Calculated properties

Crystal	Space group	Method	Remark	Near-Fermi-level density of states (DOS, window half-width ≈ 0.2 eV) [states/eV per atom]	Spin polarization around the Fermi energy [%]	G_Hill [GPa]	Young's modulus (Voigt–Reuss–Hill average) [GPa]	Elastic constant C11 [GPa]	Elastic constant C12 [GPa]
CoTa2W2	No. 139	DFT (PBEsol)	not the ground state	0.923	23.35	87.21	234.2	378.6	227.8